{"formula": "Ca2Ni3PtSb4", "sg": "P-4m2", "xc": "DFT (r2SCAN)", "EFG tensor eigenvalue Vzz for Ca [×10²¹ V/m²]": 0.27, "EFG asymmetry parameter η at the Ca site": 0.83, "Ca quadrupolar coupling magnitude [MHz]": 0.271, "highest pure quadrupole resonance frequency of calcium [MHz]": 0.054}
{"formula": "Dy2GeO5", "sg": "C2/c", "xc": "DFT (r2SCAN)", "cell volume per atom [Å^3/atom]": 14.0}
{"formula": "La5Fe2Al3", "sg": "Cmcm", "xc": "DFT (r2SCAN)", "N(EF) [per eV per atom]": 0.79}
{"formula": "CdAt2", "sg": "R-3m", "xc": "r2SCAN+rVV10 shifted to the HSE06 gap", "computed energy difference ΔE (absorption onset minus band gap) [eV]": 0.27, "threshold energy for direct absorption of 10 per micrometer [eV]": 3.33, "direct absorption coefficient at 589 nm [per μm]": 0.00, "η_max of an ideal 0.5 μm thick solar cell (direct transitions only) [%]": 12.7}
{"formula": "CeGdCu2O2Se2", "sg": "P4mm", "xc": "DFT (r2SCAN)", "opposite-spin valence band edge below the VBM [eV]": 1.02, "spin splitting between the conduction band edges [eV]": 0.32}
{"formula": "AcScZn2Al2", "sg": "P-3m1", "xc": "DFT (r2SCAN)", "actinium site moment [μB]": 0.06, "scandium site moment [μB]": 0.08}
{"formula": "Fr3InBi2", "sg": "Ibam", "xc": "r2SCAN+rVV10", "mean Bader charge on francium atoms [e]": 0.66, "mean Bader charge on indium atoms [e]": 0.28, "mean Bader charge on bismuth atoms [e]": -1.13}
{"formula": "LiPt", "sg": "P-6m2", "xc": "DFT (r2SCAN)", "platinum 5d occupation number per atom": 9.2, "centre of gravity of the occupied Pt 5d states with respect to the Fermi energy [eV]": -3.37}
{"formula": "ordered Cu2Ga0.5Al0.5", "sg": "C2/m", "xc": "DFT (r2SCAN)", "cell volume per atom [Å^3/atom]": 12.4}
{"formula": "YNi2GeP", "sg": "I4mm", "xc": "DFT (r2SCAN)", "N(EF) [per eV per atom]": 0.42}
{"formula": "HfZrCoIr", "sg": "F-43m", "xc": "DFT (r2SCAN)", "N(EF) [per eV per atom]": 0.47}
{"formula": "La3Se2S", "sg": "P-3m1", "xc": "r2SCAN+rVV10", "mean Bader charge on lanthanum atoms [e]": 1.55, "mean Bader charge on selenium atoms [e]": -1.52, "mean Bader charge on sulfur atoms [e]": -1.60}
{"formula": "Rb3U2PuS6", "sg": "C2/m", "xc": "r2SCAN+rVV10", "U-6d N(EF) per eV per U atom": 0.13, "U-5f N(EF) per eV per U atom": 0.50, "Pu-6d N(EF) per eV per Pu atom": 0.075, "Pu-5f N(EF) per eV per Pu atom": 1.21, "S-3p N(EF) per eV per S atom": 0.029}
{"formula": "Sc4NbN5", "sg": "Immm", "xc": "DFT (r2SCAN)", "Sc-3d N(EF) per eV per Sc atom": 0.12, "Nb-4d N(EF) per eV per Nb atom": 0.95, "N-2p N(EF) per eV per N atom": 0.077}
{"formula": "Ba2Pt6SiSb", "sg": "C2/m", "xc": "DFT (r2SCAN)", "lightness in the CIE L*a*b* color space": 78, "colour parameter a*": 0.00, "b* value": 1, "chroma in the CIE L*a*b* colour space": 1}
{"formula": "FrTbCdSe3", "sg": "Cmcm", "xc": "r2SCAN+rVV10", "cell volume per atom [Å^3/atom]": 31.9}